Simulation summary

- a-InGaZnO4, H atom (of a hydroxyl; nearest O at 0.966 and 2.26 Å; its O has Zn at 2.02 Å (which has 3 O), Zn at 2.14 Å (5 O), In at 2.37 Å (6 O)) at interstitial H (charge -1; as a hydroxyl; nearest metals Zn at 2.5 Å, Ga at 2.7 Å, Zn at 2.7 Å, In at 2.8 Å and Zn at 2.8 Å): HSE06 on r²SCAN geometries (remark: such values missed their lab check, which had only other elements; a learned potential made the glass; metals trap two of the electrons, and in HSE06 such forms are almost never as stable as charge +1; includes a lasting rearrangement of the glass) quadrupole coupling C_Q of ²H 0.306 MHz, field-gradient asymmetry η 0.02